Calculated properties

A surface O atom (bonded to Si, and to Ru of the adsorbate; accepting an H bond from O; 0.4 Å below the adsorbate-free surface's top heavy atom) beside the adsorbed product of the step O-H* + RuCpEt(CO)2 → O-Ru(C5H5)(CO)2* + C2H6 on silanol-terminated SiO₂ (α-cristobalite, (101) face) with 4.9 single ≡Si–OH sites per nm² (0.61 nm⁻² coverage) was studied in r²SCAN ΔSCF on r²SCAN+rVV10 geometries (remark: its lab check passed, but had no case like this; the product may have lower forms), where its BE(O 1s) relative to E_vac of the surface prior to adsorption (single-line experimental calibration) equals 536.17 eV, its O 1s CLS relative to the substrate component equals -1.80 eV, its O 1s CLS in the initial-state approximation, relative to the substrate peak equals -0.79 eV and its O 1s XPS shift due to final-state effects, measured from the substrate's own peak equals -1.01 eV.